gas-phase reaction Ge2H6 + HF → GeH2(GeH3)F + H2; CCSD(T)//PBE0-D3(BJ); ΔH_298K for the reaction -30.3 kJ mol⁻¹
[Zr(H3SiO4)(OH)4(H2O)]⁻(aq), distorted octahedral, singlet, ligand bound by 1 O, protonated at O ×3; ligand, in any protonation state: silicate; ωB97M-V/SMD//B3LYP-D4 with no outer waters; partial charge on Zr from IAO population analysis 1.68 e; IAO charge on the H3SiO4 ligand -0.75 e; mean IAO charge of the hydroxo ligands -0.52 e; sum of IAO atomic charges over the coordinated water molecule 0.16 e; partial charge on the most positive H atom from intrinsic atomic orbital analysis 0.430 e
single V atom on freestanding monolayer 1H-WS2 with one W and its six coordinating S atoms removed, in its adsorbed configuration; r2SCAN+rVV10; net atomic charge of V from Bader analysis 0.94 e; Hirshfeld atomic spin moment, V 2.35 μ_B; total magnetisation 1 μ_B; nearest-neighbor V–W distance 3.00 Å
H2CO3 (solvent: water), singlet, protonated at O ×2; ligand, in any protonation state: carbonate; B3LYP-D4/C-PCM with no outer waters; largest harmonic wavenumber 3724 cm^-1
gas-phase reaction CoO → Co + O; optB88-vdW//PBE0-D3(BJ) (remark: not checked against measurements); ΔH_298K of reaction 475.2 kJ mol⁻¹
aqueous etch step in which water breaks the Ge-H bond of SiGe (modeled as the cluster Ge(GeH3)2(SiH3)-H), direct mechanism in pure water, no adduct, 3 extra explicit H2O; ωB97M-V/SMD//B3LYP-D4 (remark: this method missed its lab check); reactant complex (RC) electronic energy relative to infinitely separated reactants -24.9 kJ mol⁻¹; electronic energy of the transition state relative to the separated reactants (Ge-O forms, Ge-H breaks and 4 H transfers) 153.6 kJ/mol; electronic energy of the post-reactive complex measured from the reactants at infinite separation 3.3 kJ mol⁻¹
borosilicate glass (BSG) with 4 B atoms per 15 Si atoms (Si30B8O72 cell), reaction B-O + H2O → B-OH + H-O of one molecule with one B-O bond, single site picked for low TS energy, d(B–O) = 1.37 Å, attacked B coordination 3 O, leaving O coordination 1 B + 1 Si, ∠B–O–Si = 124°; transition-state theory on r2SCAN+rVV10 (remark: not checked against measurements; the glass is a bond-switching model; may be several orders of magnitude too high; no tunnelling or back reaction); log10 of the first-order rate constant in s⁻¹ at 25 °C for a molecule adjacent to the bond 0.8; log10 of the reaction rate per bond in s⁻¹ at 25 °C, in equilibrium with the gas at 1 bar 0.6
H interstitial in amorphous In-Ga-O (In:Ga = 1:1), N = 180 atoms, sample 3; HSE06 (remark: a learned potential made the glass; not checked against measurements; the RPA puts such levels lower in energy); level depth EC − ε(+1/-1) with each charge at its own most stable site (charge -1 limited to the hydride form) -1.09 eV; CTL (+1/-1) depth from the CBM, most stable site at each charge -0.69 eV